Computed values

Within hybrid DFT (HSE06), Fr2KTmCl6 [No. 225] (remark: 4f levels left out) is found to have a calculated Eg^dir of 6.43 eV, a calculated band gap with SOC of 6.40 eV and a calculated smallest direct gap including spin–orbit coupling (SOC) of 6.40 eV. Within r2SCAN+rVV10, BaAgNpSe3 [No. 63] is found to have a magnetisation μ0M of 0.28 T. Within DFT (r2SCAN), Sc2MgSn2 [No. 127] is found to have a DOS at EF with SOC of 0.37 per eV per atom. KPO2F2 (potassium difluorophosphate) [No. 62] was studied in DFT (r2SCAN), where its energy above the convex hull equals 4 meV per atom, its atomization energy per atom equals 4.65 eV atom⁻¹ and its mass per unit volume equals 2.51 g cm⁻³. Sc5Pd4Sn [No. 123] was studied in DFT (r2SCAN), where its reflectance (λ = 450 nm) equals 33 %, its reflectance (λ = 550 nm) equals 44 %, its reflectance (λ = 633 nm) equals 52 % and its reflectance (λ = 650 nm) equals 55 %. Ag6SbO6 [P-31c] was studied in DFT (r2SCAN), where its ωp equals 1.07 eV, its rms Fermi velocity ⟨v_F²⟩^(1/2) equals 1.43 ×10⁵ m/s, its interconnect figure of merit ρλ equals 66.9 ×10⁻¹⁶ Ω m², its ωp,min equals 0.96 eV, its maximum plasma frequency equals 1.12 eV and its ρ × λ (best axis) equals 62.2 ×10⁻¹⁶ Ω m². MgIr2Si [Cmcm] was studied in DFT (r2SCAN), where its ratio of absorption cross-section to particle volume for a small sphere suspended in water at wavelengths of 400 to 700 nm equals 16 μm²/μm³ and its ratio of absorption cross-section to particle volume for a small sphere suspended in water at wavelengths of 700 to 1350 nm equals 6.2 μm²/μm³. Zr3Ag4 [No. 139] was studied in DFT (r2SCAN), where its Zr-4d N(EF) per eV per Zr atom equals 0.63 and its Ag-4d N(EF) per eV per Ag atom equals 0.028. Within DFT (r2SCAN), Pb2(C2O4)Cl2 [No. 12] is found to have an occupation n_2p per O atom of 4.7, an oxygen 2p band centre (filled states only, valence band top at zero) of -3.50 eV, an occupation n_3p per Cl atom of 5.5 and a chlorine 3p band centre (filled states only, valence band top at zero) of -1.49 eV. Ba2BiFeO5 [Cmc21] was studied in r2SCAN+U, where its spacing between the uppermost valence band and the next one of like spin equals 0.00 eV. SrCu2SiS4 [No. 121] was studied in DFT (r2SCAN), where its bulk modulus divided by modulus of rigidity equals 2.81, its longitudinal speed of sound equals 4.96 km s⁻¹, its speed of sound (transverse waves) equals 2.44 km s⁻¹, its vm equals 2.74 km s⁻¹, its Debye temperature equals 301 K and its minimum phonon thermal conductivity equals 0.75 W/m-K. RaW(PO4)2 [No. 12] was studied in r2SCAN+U, where its volume equals 15 Å³ per atom.